Mn3GeN (I4/mcm): calculated and measured properties

Net moment: calculated: DFT (r2SCAN) 0.65 μB/atom | expt.: 0.158 μB (saturation moment per atom, T4 tetragonal, approximate, extrapolated to 0 K and infinite field)